Formula  Space group  Case  Functional  Surface energy [J/m²]
titanium palladium antimonide Ti<sub>6</sub>PdSb  Pm-3  (1 1 0) slab, top layer half a layer of PdSb, then 2 Ti  DFT-r2SCAN  1.9
Sr2PtGe  P21/m  (001) surface, ending in Sr over Pt  DFT-r2SCAN  0.7
C<sub>7</sub>H<sub>7</sub>MnN<sub>7</sub>O(0 1 0) surface  Cc  top layer N, then H, N (out of CN), H (out of CH<sub>2</sub>), HN (out of CHN), C (out of CHN), CH (out of CH<sub>2</sub>), C (out of CN), 2 H, C and N  r²SCAN+rVV10  0.2
calcium zinc silicide CaZn<sub>2</sub>Si<sub>2</sub>  I4/mmm  (1 0 1) slab, top layer half a layer of Ca, then Zn  DFT-r2SCAN  0.9